Simulation summary

Compound; Symmetry; Case; Method; Remark; log10 D_d ∥ a (defect diffusivity in cm²/s, T = 300 °C)
TiSi2; Fddd; Ti-Si divacancy, with a the shortest axis and c the longest; RPBE + transition-state theory with r2SCAN vibrations; "the same calculation in r2SCAN missed its lab check on diffusion in compounds; a lower path may exist"; -15.2